{"compound": "Al2(HPO4)(H2PO4)(PO4)", "space_group": "P1", "method": "r²SCAN", "volume per atom [Å^3/atom]": 13.1}
{"compound": "YZrPt2", "space_group": "Pmn2_1", "method": "r²SCAN", "crystal density [g/cc]": 11.48, "energy relative to competing phases [meV/atom]": 19, "cohesive energy of the solid [eV per atom]": 6.54, "density of states at the Fermi energy [per eV per atom]": 0.68}
{"compound": "Ra2SiS4", "space_group": "Pnma", "method": "r2SCANh", "formation energy from the elements [eV per atom]": -1.88}
{"compound": "TlBa2SbO6", "space_group": "Fm-3m", "method": "HSE06", "theoretical min. direct gap [eV]": 1.12}
{"compound": "V3Cr3BP2", "space_group": "P-62m", "method": "r²SCAN", "volume per atom [Å^3/atom]": 11.1}
{"compound": "CsNiO2", "space_group": "C2/c", "method": "r²SCAN", "net magnetization [μ_B/atom]": 0.00}
{"compound": "rhombohedral AlF3", "method": "r²SCAN", "formation energy from the elements [eV per atom]": -3.86, "lab value": "formation enthalpy = -1510 kJ/mol (298 K)"}
{"compound": "Sr2RhO4", "space_group": "Cmce", "method": "r²SCAN", "net magnetization [μ_B/atom]": 0.14}
{"compound": "ZnSiAs2", "space_group": "Pna21", "method": "r²SCAN", "crystal density [g/cc]": 4.70, "energy relative to competing phases [meV/atom]": 9, "cohesive energy of the solid [eV per atom]": 3.24, "lab value": "ZnSiAs2 (chalcopyrite, I-42d): density = 4.7 g/cm³"}
{"compound": "TiTa2Co3", "space_group": "R-3m", "method": "PBE", "formation energy from the elements [eV per atom]": -0.28}
{"compound": "KNi2F8", "space_group": "P-1", "method": "r2SCAN+rVV10", "formation energy from the elements [eV per atom]": -2.07}
{"compound": "NbOTe", "space_group": "Pmmn", "method": "r2SCAN+rVV10", "net magnetization [μ_B/atom]": 0.00}
{"compound": "LiZnP", "space_group": "F-43m", "method": "LAK", "formation energy from the elements [eV per atom]": -0.67}
{"compound": "Zr2V3Al", "space_group": "P6_3/mmc", "method": "r²SCAN", "net magnetization [μ_B/atom]": 0.15}
{"compound": "AlBr2Cl", "space_group": "P21/c", "method": "r2SCAN+D4", "theoretical min. direct gap [eV]": 4.87}
{"compound": "Y2Cu6Zn11", "space_group": "R-3m", "method": "r²SCAN", "volume per atom [Å^3/atom]": 14.6}